Computed values

Calculations on indium bismuthide [P4/nmm] with r2SCAN+rVV10 yield a net spin moment of 0.00 μB per atom. With r2SCAN meta-GGA, we obtain for Hf4N3 [I-43m] a largest atomic magnetic moment of 0.04 Bohr magnetons, a spontaneous magnetization of 0.03 T and an absolute spin polarisation at the Fermi level of 17 %. Calculations on the (110) surface of WOBr4 [I4] with r2SCAN meta-GGA yield a surface energy of 0.04 J/m². With r2SCAN meta-GGA, we obtain for W2Tc3Al [P4/mmm] a net spin moment of 0.00 μB per atom. With r2SCAN meta-GGA, we obtain for TiGeO4 [Cmmm] an elastic shear modulus of 134 GPa and a modulus of elasticity of 338 GPa. With r2SCAN meta-GGA, we obtain for TlIn2S4 [Fd-3m] a charge-current spin polarization Pj (majority spin positive) of 0.00 %, a min. plasma freq. over all directions of 2.54 eV, a largest principal value of the plasma frequency tensor of 2.54 eV, a bulk resistivity times mean free path, ρ0λ of 35.6 10⁻¹⁶ Ω m², a minimum ρλ over the transport axes of 35.6 10⁻¹⁶ Ω m² and a worst-axis ρλ product of 35.6 10⁻¹⁶ Ω m². With r2SCAN meta-GGA, we obtain for TiTaB2 [Pmmm] a D_calc of 9.48 g/cm3, a ΔE vs. competing phases of 64 meV per atom, an atomization energy per atom of 7.11 eV/atom and an electronic density of states at the Fermi level N(EF) of 0.28 per eV per atom. Calculations on the (101) surface plane of AgCuHgGeTe4 [I-4] with r2SCAN+rVV10 yield a surface energy of 0.42 J/m². Calculations on Ba3SrBi3 [R3c] with r2SCAN+rVV10 yield a net spin moment of 0.00 μB per atom. With r2SCAN+D4, we obtain for WSeS [P-6m2] a D_calc of 8.38 g/cm3 and a ΔE vs. competing phases of 13 meV per atom. Calculations on Zr7N [R-3] with r2SCAN meta-GGA yield a volume of 21.0 Å3/atom. Calculations on PtAuAl4 [P4/mmm] with r2SCAN meta-GGA yield a reflectivity difference ΔR between polarisations at λ = 633 nm of 1 points.